{"formula": "skutterudite cobalt triphosphide", "xc": "r2SCAN", "average Bader charge of Co [e]": 0.19, "average Bader charge of P [e]": -0.06}